Simulation summary

Compound; Symmetry; System; Theory; Result
RhTa; Pmma, #51; -; r2SCAN; "lattice constant a 13.70 Å; lattice constant b 2.848 Å; lattice constant c 4.807 Å; density 15.08 g/cm³; mean distance to the nearest neighbour 2.746 Å; shortest distance from Rh to another atom 2.731 Å"
Cd2GeN4Si; I-42m, #121; -1.5% biaxial strain parallel to (001); r2SCAN; "lattice constant a 4.320 Å; lattice constant c 10.47 Å; density 6.481 g/cm³; mean distance to the nearest neighbour 1.893 Å; shortest distance from N to its first shell of neighbours 1.759 Å; longest distance from N to its first shell of neighbours 1.880 Å"